Calculated properties

Crystal	Symmetry	System	Functional	Remark	Result
BiAsTe₃(100)	#11	Te termination above AsTe	r²SCAN+rVV10	-	occupied surface-state energy relative to the VBM 0.14 eV; mean of the two principal surface stresses (tension positive) -0.2 N/m
K₃BAs₂(001)	#15	K termination above As	r²SCAN+rVV10	-	γ_surf 0.34 J m-2
LaMgRh(101)	#62	Mg termination above Rh	DFT (r2SCAN)	-	γ_surf 0.94 J m-2
LiPr2(CN2)2F3	C2/c	neutral Li vacancy, Li-rich	DFT (r2SCAN)	-	E_form 4.16 eV
cubic Sc₂O₃	#206	Si-Si pair (Si_Sc–Si_Sc)	PBE0	some electrons of Si_Sc–Si_Sc(-4) may be the host's own	(2−/4−) level relative to the valence band maximum 5.76 eV
MgZn2Se3	Cc	Mg vacancy, in the growth that favours it most	r²SCAN with HSE06 band edges	-	defect formation energy with EF halfway between the VBM and CBM 1.33 eV
La₂O₂Se	#164	Mg substitutional on La	r²SCAN with HSE06 band edges	further charges may be stable	spectral width of the emission at T = 300 K (e⁻ capture, initial q = 0) 0.38 eV
ferroelectric orthorhombic ZrO₂	-	Fe interstitial	r²SCAN with HSE06 band edges	further charges may be stable	unpaired electron count at charge +4 2; unpaired electron count at charge +3 1; unpaired electron count at charge +1 3; unpaired electron count at charge -1 1
Sr0.75Ca2.25SiO	Pnma	random alloy	hybrid DFT (HSE06)	-	calculated band gap including spin-orbit coupling 0.57 eV; calculated bowing parameter b of the energy gap 0.18 eV
ZrTi₂Al₄(100)	#139	2 Al termination above ZrTi₂	DFT (r2SCAN)	-	surface relaxation Δz of the outer Al atoms (relative to the slab center, outward positive) -0.02 Å
C	-	interstitial Ga (Gaᵢ) diffusion, diamond-cubic, singly positive	RPA+ on r²SCAN's orbitals	-	migration barrier along [0 1 1] 3.29 eV
Sr₂Ti₂As₂OF₂(103)	#139	TiO termination above As and, on the other side, As termination above F	DFT (r2SCAN)	-	average surface energy of the two slab faces 0.89 J m-2; mean tensile surface stress τ (in-plane average) 1.5 N/m